DFT results

DD-r2SCAN run on 4H-silicon carbide, nearest-neighbor F_C–V_Si pair, most stable configuration of each charge state (remark: not checked against measurements) finished: min eig(Pij), elastic dipole tensor, q = +1, EF − E_VBM = 0 (positive for expansion) = 1.7 eV, intermediate principal value of the elastic dipole tensor (positive = expansive) for charge state +1, Fermi level at the VBM = 3.1 eV, elastic dipole tensor, max. principal value (q = +1, EF at VBM, > 0 for expansion) = 8.2 eV
HSE06 run on w-aluminum nitride, nearest-neighbor Si_Al–V_N pair, most stable configuration of each charge state (remark: not checked against measurements) finished: P_min (q = 0), lowest principal value of the elastic dipole tensor Pij (P > 0 for expansion) = -10.7 eV, intermediate eigenvalue of the elastic dipole tensor in charge state 0 (positive for lattice expansion) = -10.7 eV, elastic dipole tensor, max. principal value (q = 0, > 0 for expansion) = 10.0 eV
HSE06 run on monoclinic hafnium oxide, nearest-neighbor V_Hf–Li_i pair, most stable configuration of each charge state (remark: not checked against measurements) finished: min eig(Pij), elastic dipole tensor, q = -1, EF − E_VBM = 0 (positive for expansion) = -6.2 eV, intermediate principal value of the elastic dipole tensor (positive = expansive) for charge state -1, Fermi level at the VBM = -1.2 eV, elastic dipole tensor, max. principal value (q = -1, EF at VBM, > 0 for expansion) = 9.5 eV